Simulation summary

| Formula | Symmetry | Method | Result |
|---|---|---|---|
| tetragonal Mn5Nb4Zr | P4/mmm | DFT-PBEsol | elastic stiffness constant C33 414.7 GPa; elastic stiffness constant C44 56.73 GPa; Voigt-Reuss-Hill Poisson ratio ν_VRH 0.328; speed of sound (longitudinal, polycrystalline) 6.236 km/s; transverse sound velocity v_t of the polycrystalline aggregate 3.157 km/s; Θ_D (elastic) 435.3 K |
| orthorhombic FeNV3 | Cmcm | HISS | theoretical energy band gap 0.00 eV |